We ran DFT-PBEsol on monoclinic Hf₄AuAgAl₆ (C2/m, No. 12) and found that its formation energy from the elements is -0.47 eV atom⁻¹.
When monoclinic Ni₃In₂Sb₂ (C2/m, No. 12) is calculated with DFT-PBEsol, the DOS within ~0.2 eV of EF is 0.420 states/eV per atom.
We ran rSCAN on trigonal ZrTiWN₃ (P3m1, No. 156) and found that its DOS within ~0.2 eV of EF is 0.443 states/eV per atom.
We ran DFT (LDA) on hexagonal TiSiO₄ (P6̄m2, No. 187) and found that its lattice constant a is 5.552 angstrom, its lattice constant c is 9.015 angstrom, its volumetric mass density is 1.931 g/cm³, its average distance from each atom to its closest neighbor is 1.652 angstrom, its smallest first-neighbour distance of titanium is 1.783 angstrom and its longest Ti bond length in the first coordination shell is 1.787 angstrom.